DFT results

Within DFT-PBEsol, Ba2VO4 in I4/mmm is found to have a density of states within about 0.2 eV of the Fermi level of 0.393 states/eV per atom, a spin polarisation near the Fermi level of 82.85 %, a shear modulus (Hill average) of 55.97 GPa, a Young's modulus (Hill average) of 144.7 GPa, an elastic constant C11 of 209.0 GPa and an elastic constant C12 of 86.22 GPa.